DFT results

When rhombohedral ruthenium tin silicide (Ru4SnSi3) (space group R3, rhombohedral) is calculated with GGA-PBEsol, the E_f is -0.5 eV/atom.
We ran LDA on cubic Ba4Se3S (space group Pm-3m, cubic) and found that its E_f is -2.3 eV/atom.
We ran GGA-PBEsol on rhombohedral gallium scandium aluminum nitride (GaScAl2N4) (space group R-3m, rhombohedral) and found that its E_f is -1.2 eV/atom.
We ran SevenNet-l3i5 (machine-learned potential) on BaSrTi2O6 (space group Amm2) and found that its E_f is -3.1 eV/atom.